First-principles data

## clean molybdenum (110) surface, reaction [C4H7O]* + Mo(PhEt)2 → [C4H7O]Mo(PhEt)* + PhEt (Mo(PhEt)2 = bis(ethylbenzene)molybdenum) at a full inhibitor layer of butanal (bound by butanal → C4H7O* + ½ H2; 5.9 per nm²), 1.54 nm² cell
r2SCAN+rVV10 results
remark: not checked against measurements; a product has no bond to the surface, and might desorb; the separated products may be too high
net reaction energy with reactants and products at infinite separation: 2.09 eV